First-principles data

At the r²SCAN level, Mg1 S6 Se1 Zn6 (space group No. 160) shows a unit-cell parameter a of 3.862 angstrom, a lattice parameter c of 66.33 angstrom, a D_calc of 4.000 g/cm^3, a mean nearest-neighbour (NN) spacing of 2.346 angstrom, a smallest first-neighbour distance of sulfur of 2.326 angstrom and a d_max from S to its first coordination shell of 2.451 angstrom.
According to vdW-DF-cx, MoMnIr6 (space group P-6m2) (remark: not the ground state) has a magnetization M of 0.29 μB/atom.
According to SevenNet-l3i5 (machine-learned potential), MnCoPtAl (space group F-43m) has an atomic volume of 13.3 Å³/atom.
At the LDA level, Mn3Al3SiGe2 (space group Amm2) shows a calculated band gap Eg of 0.35 eV.
According to GGA-PBEsol, Cr1 Fe1 Ir2 (space group No. 47) has a bulk modulus B of 280 GPa.
According to GGA-PBEsol, Cd1 Ga4 P4 Se1 (space group No. 160) (in the CdGa4As4Se lattice) has a harmonic average of the effective mass of holes over crystal directions of 0.136 m₀.
According to HSE06+D3, C1 Cu1 N1 (space group No. 183) has a harmonic average of the effective mass of holes over crystal directions of 2.017 m₀ and a median energy of optical transitions of 7.713 eV.
At the r2SCAN-L level, Hg4 Mg1 S5 (space group No. 156) (P3m1-ordered, unlike-pair fraction 10%) (remark: doubtful: it includes the strain energy of another functional's geometry) shows an energy per atom referenced to the P3m1-ordered phase with 20% unlike pairs of -1.015 meV/atom.
At the PET-OMat-S (machine-learned potential) level, VFe2Pd6 (space group Fmmm) shows a polycrystalline shear modulus in the Voigt-Reuss-Hill approximation of 66.73 GPa, a Young's modulus (Voigt–Reuss–Hill average) of 174.3 GPa, an isotropic Poisson ratio (VRH) of 0.306, a longitudinal wave speed cL in a polycrystal of 4.826 km s⁻¹, a polycrystalline transverse sound velocity of 2.551 km s⁻¹ and an elastic-constant Debye temperature TD of 348.9 K.
According to GW (G0W0@r2SCAN), MgCd3SeTe3 (space group R3m) has a calculated minimum direct energy gap of 1.931 eV.
According to PET-OMat-S (machine-learned potential), Pt4 Si3 Sr2 (space group No. 119) has a minimum optical phonon frequency ω_min at the Γ point (imaginary modes negative) of 56.74 cm-1.
At the r²SCAN level, Al1 Ga3 Mg2 Pt4 (space group No. 5) shows an atomic volume of 16.7 Å³/atom.